Computed values

Formula & Space group & Case & Method & Remark & Result \\
\hline
α-Al2O3 & R-3c & Ca on Al's site next to Ge on Al's site, charge 0, atom: O with 2 Al at 1.84 to 1.89 Å, 1 Ge at 1.92 Å and 1 Ca at 2.33 Å, 1.9 Å from the defect & PBEsol ΔSCF on r²SCAN geometries & such values missed their lab check & core-level O 1s binding-energy shift (relative to the perfect crystal) -0.16 eV \\
clean hexagonal La$_2$O$_3$(0001) & - & O atom (bonded to Ru, and to La of the surface; one of 3 alike) of intact adsorbed RuO4, adsorbed at a surface density of 0.83 × 10¹⁴ per cm² & HSE06 ΔSCF on r²SCAN+rVV10 geometries & not checked against measurements; a little less sure, as it converged slowly & core-level O 1s binding-energy shift (relative to O bonded to Ru in gaseous RuO4) -3.93 eV \\
amorphous Ga-Zn-O with Ga:Zn = 1:2 & - & O atom (neighbours Zn at 1.86 Å (which has 2 O), Zn at 1.90 Å (4 O), Zn at 2.05 Å (4 O), Zn at 2.10 Å (4 O); 2.67 Å from the defect) at an O vacancy (charge 0; the missing O was bonded to 1 Ga and 3 Zn; nearest metals Zn at 1.4 Å, Ga at 1.7 Å, Zn at 2.5 Å, Zn at 2.7 Å and Zn at 2.8 Å) & HSE06 ΔSCF on r²SCAN geometries & not checked against measurements; a learned potential made the glass & core-level O 1s binding-energy shift (relative to its element's mean in the defect-free film) -0.21 eV \\
amorphous mixed oxide of indium, gallium and zinc in the atomic proportions 5:1:3 & - & O atom (neighbours Zn at 2.01 Å (which has 5 O), In at 2.10 Å (6 O), In at 2.10 Å (5 O), In at 2.27 Å (6 O)), pristine, quenched model 6 & LAK ΔSCF on r²SCAN geometries & not checked against measurements; a learned potential made the glass & core-level O 1s binding-energy shift (relative to its element's mean in the defect-free film) -0.42 eV \\
all-amorphous ZrO$_2$-on-Al$_2$O$_3$ stack & - & O atom (bonded to 1 Al at 1.86 Å and 2 Zr at 2.09 to 2.14 Å; 2.3 Å from the defect's centre; 0.1 Å into the amorphous ZrO2 from the interface) at an O vacancy (charge +2; 1.8 Å into the amorphous ZrO2 from the interface) in a stack & r²SCAN ΔSCF on HSE06 geometries & atoms' shifts narrowly missed their lab check; one small model of the interface; includes a wider rearrangement of the stack & core-level O 1s binding-energy shift (relative to the same atom without the defect) 0.80 eV \\
Ti$_3$AlC(001)/monoclinic HfO$_2$(001)/Ti$_3$AlC(001) & - & O atom (bonded to 2 Hf at 2.02 to 2.05 Å and 1 Y at 2.27 Å; bonded to the added Y; 4.8 Å into the monoclinic HfO2(001) from the electrode's outer plane) at Y on Hf's site (2.9 Å into the monoclinic HfO2(001) from the electrode's outer plane) in a stack & r²SCAN ΔSCF & atoms' shifts narrowly missed their lab check; one small model of the interface; the stack's own moments are left out; the shift's zero is unsure by a few tenths of an eV & core-level O 1s binding-energy shift (relative to the mean line 3 to 5.5 Å from the metal in the monoclinic HfO2(001) without the defect) -0.54 eV \\
model structure 2 for the GeO$_2$-on-Ge(001) system & - & O atom (bonded to 2 Ge at 1.77 to 1.80 Å with an angle of 134°; 3.5 Å from the defect's centre; 0.3 Å into the Ge from the interface) at a Ge dangling bond (backed by three Ge) (charge -1; 2.0 Å into the Ge from the interface) in a stack & HSE06 ΔSCF & atoms' shifts narrowly missed their lab check; one small model of the interface; includes this model's interface dipole & core-level O 1s binding-energy shift (relative to the mean line inside the amorphous GeO2 without the defect) -1.68 eV \\
amorphous Ga-Zn-O with Ga:Zn = 5:1 & - & O atom (of a hydroxyl; neighbours Ga at 1.89 Å (which has 4 O), Ga at 1.89 Å (3 O); H at 0.973 Å; 0.97 Å from the defect) at an O vacancy holding two H (charge +2; as one H on metal and a hydroxyl; the missing O was bonded to 3 Ga; nearest metals Ga at 1.8 Å, Ga at 2.0 Å, Ga at 2.2 Å, Ga at 3.1 Å and Zn at 3.6 Å) & LAK ΔSCF on r²SCAN geometries & a learned potential made the glass; without the cell's charged background, about 0.2 eV higher per unit of positive charge & core-level O 1s binding-energy shift (relative to its element's mean in the defect-free film) 2.23 eV \\
hafnon (HfSiO$_4$) & - & La$_{\mathrm{Hf}}$-H$_{\mathrm{i}}$ pair, charge 0, atom: O with 1 H at 1.00 Å, 1 Si at 1.70 Å, 1 Hf at 2.35 Å and 1 La at 2.58 Å, 1.0 Å from the defect & r²SCAN ΔSCF & such values missed their lab check & core-level O 1s binding-energy shift (relative to the perfect crystal) 2.32 eV; initial-state part of the O 1s shift (relative to the perfect crystal) 1.82 eV; final-state (screening) part of the O 1s shift (relative to the perfect crystal) 0.50 eV \\
monoclinic HfO2 & P21/c & S on O's site next to Sc on Hf's site, charge +1, on the O site with 3 Hf at 2.04 to 2.14 Å, atom: O with 1 S at 1.70 Å, 2 Hf at 2.14 to 2.22 Å and 1 Sc at 2.27 Å, 1.7 Å from the defect & r²SCAN ΔSCF & such values missed their lab check & core-level O 1s binding-energy shift (relative to the same site in the perfect crystal) 2.20 eV; core-level O 1s binding-energy shift (relative to the mean over O's sites in the perfect crystal) 1.96 eV; initial-state part of the O 1s shift (relative to the same site in the perfect crystal) 2.35 eV; final-state (screening) part of the O 1s shift (relative to the same site in the perfect crystal) -0.15 eV \\
HfO$_2$/SiO$_2$ (IL)/Si(001) & - & O atom (bonded to 3 Hf at 2.05 to 2.08 Å; 1.4 Å from the defect's centre; 2.6 Å into the amorphous HfO2 from the SiO2/HfO2 interface nearest the channel's upper face) at an O vacancy (charge 0; 1.6 Å into the amorphous HfO2 from the SiO2/HfO2 interface nearest the channel's upper face) in a stack & PBEsol ΔSCF on HSE06 geometries & atoms' shifts narrowly missed their lab check; one small model of the interface; atoms move off their sites; the defect has rebonded away from its first site; a final state kept from drawing electrons into an empty level; includes this model's interface dipole & core-level O 1s binding-energy shift (relative to the mean line inside the amorphous SiO2 on the channel's upper face without the defect) -1.24 eV; initial-state part of the O 1s shift (relative to the mean line inside the amorphous SiO2 on the channel's upper face without the defect) 0.06 eV; final-state (screening) part of the O 1s shift (relative to the mean line inside the amorphous SiO2 on the channel's upper face without the defect) -1.30 eV \\
Al$_2$O$_3$/GaN(0001) stack & - & O atom (bonded to 3 Al at 1.78 to 1.85 Å; 3.5 Å from the defect's centre; 1.4 Å into the amorphous Al2O3 from the interface at the N face (000-1) of GaN) at an N dangling bond (backed by three Ga) with O in place of the N (charge 0; 1.2 Å into the GaN from the interface at the N face (000-1) of GaN) in a stack & r²SCAN ΔSCF on HSE06 geometries & atoms' shifts narrowly missed their lab check; one small model of the interface; the glass has partly ordered & core-level O 1s binding-energy shift (relative to the same atom without the defect) -0.05 eV \\